1. LaAu (space group Cmcm), (010) surface, 17.0 Å film: DFT-PBEsol mean distance to the nearest neighbour 3.092 Å, distance between the film's outermost nuclei 14.39 Å, shortest distance between two atoms 3.027 Å
2. (11-20) CaKCO3F surface (space group P-6m2, hexagonal), film thickness 10.2 Å: DFT-PBEsol mean distance to the nearest neighbour 1.764 Å, distance between the film's outermost nuclei 9.642 Å, shortest distance between two atoms 1.265 Å
3. (100) Ni2LaGe2 surface (space group I4/mmm, tetragonal), film thickness 6.2 Å: DFT-PBEsol mean distance to the nearest neighbour 2.457 Å, distance between the film's outermost nuclei 4.301 Å, shortest distance between two atoms 2.253 Å
4. (010) IrYC2 surface (space group Amm2, orthorhombic), film thickness 11.6 Å: DFT-PBE mean distance to the nearest neighbour 1.850 Å, distance between the film's outermost nuclei 10.51 Å, shortest distance between two atoms 1.307 Å
5. (001) SnC surface (space group Fm-3m, cubic), film thickness 7.1 Å: DFT-PBEsol mean distance to the nearest neighbour 2.337 Å, distance between the film's outermost nuclei 4.712 Å, shortest distance between two atoms 2.318 Å
6. (100) ZrSiSe surface (space group P4/nmm, tetragonal), film thickness 9.0 Å: DFT-r2SCAN mean distance to the nearest neighbour 2.650 Å, distance between the film's outermost nuclei 7.538 Å, shortest distance between two atoms 2.475 Å
7. FeNi3B4 (space group Amm2), (010) surface, 5.7 Å film: DFT-PBEsol mean distance to the nearest neighbour 1.889 Å, distance between the film's outermost nuclei 4.597 Å, shortest distance between two atoms 1.663 Å
8. rock-salt MnO (space group Fm-3m), (001) surface, 8.7 Å film: DFT-PBEsol (remark: not the ground state) mean distance to the nearest neighbour 2.171 Å, distance between the film's outermost nuclei 6.725 Å, shortest distance between two atoms 2.171 Å
9. Al2GaSb3, (11-20) surface slab, slab thickness ca. 9 Å, Miller indices {110} in the underlying cubic lattice, As substitution at the outermost Sb positions: DFT-PBEsol mean distance to the nearest neighbour 2.524 Å, height between the outermost atoms 6.586 Å, distance from a replaced site to the nearest atom of the rest of the film 2.456 Å
10. CrSi (space group P213), (001) surface, 6.8 Å film: DFT-PBEsol (remark: doubtful) mean distance to the nearest neighbour 2.300 Å, distance between the film's outermost nuclei 5.395 Å, shortest distance between two atoms 2.185 Å
11. (001) CdO surface (space group P42/mnm, tetragonal), film thickness 3.6 Å: DFT-r2SCAN mean distance to the nearest neighbour 2.053 Å, distance between the film's outermost nuclei 1.967 Å, shortest distance between two atoms 2.053 Å
12. (10-10) ReNbSi surface (space group P-62m, hexagonal), film thickness 11.8 Å: DFT-PBEsol mean distance to the nearest neighbour 2.507 Å, distance between the film's outermost nuclei 10.23 Å, shortest distance between two atoms 2.352 Å
13. YCl (space group R-3m, rhombohedral), freestanding sheet, 2-layer stack: r²SCAN+D3(BJ) mean distance to the nearest neighbour 2.765 Å, height between the outermost atoms 15.64 Å, mean spacing of the layers 9.316 Å
14. GaAl4As5 (space group Imm2), (100) surface, 4.1 Å film: DFT-PBE mean distance to the nearest neighbour 2.419 Å, distance between the film's outermost nuclei 2.522 Å, shortest distance between two atoms 2.415 Å
15. MoW2S5Te (space group Cm, monoclinic), freestanding sheet, 2-layer stack: PBE+D3(BJ) mean distance to the nearest neighbour 2.435 Å, height between the outermost atoms 9.893 Å, mean spacing of the layers 6.318 Å
16. (110) ZnAuLa2 surface (space group P4/mmm, tetragonal), film thickness 8.0 Å: DFT-PBE mean distance to the nearest neighbour 3.180 Å, distance between the film's outermost nuclei 5.273 Å, shortest distance between two atoms 3.089 Å